First-principles data

1. Sc2InN3 (P-3m1): DFT (PBEsol) lowest optical phonon at the zone centre (negative if imaginary) 119.3 cm⁻¹, mean lattice thermal conductivity at 300 K 12.71 W/(m K), lattice thermal conductivity across the c axis at 300 K 14.03 W/(m K), lattice thermal conductivity along the c axis at 300 K 10.06 W/(m K), mean lattice thermal conductivity at 300 K with a single isotope of each element 12.72 W/(m K)
2. TaMoRu3Ag3 (P-6m2): r2SCAN+D3(BJ) theoretical band gap 0.00 eV